amorphous InGaZnO₄ cooled from the melt at 270 K/ps, O atom (bonded to 1 In, 2 Ga and 1 Zn at 1.92 to 2.15 Å), defect-free, melt-quenched sample 4 | r²SCAN (remark: such values missed their lab check; a learned potential made the glass) | ¹⁷O quadrupole coupling C_Q (eQV_zz/h) -1.33 MHz | η (EFG) 0.55